First-principles data

the Ta-Nb-W-Ru compound Ta2NbWRu2 [Cmmm] was studied in HSE06 (remark: doubtful: it includes the strain energy of another functional's geometry), where its formation enthalpy equals -0.4 eV atom⁻¹.

Within LDA, Co3RhPt2Al8 [Cm] (remark: doubtful: it includes the strain energy of another functional's geometry) is found to have a formation enthalpy of -0.8 eV atom⁻¹.